Calculated properties

We ran PET-OMat-S (machine-learned potential) on Zn₃Sc₄Si (R3̄m) and found that its second-order elastic constant C44 is 30.53 GPa, its ν_VRH is 0.308, its aggregate compressional wave velocity V_P is 5.225 km s⁻¹, its isotropic aggregate V_S is 2.753 km s⁻¹ and its Debye characteristic temperature from elastic data is 346.9 K.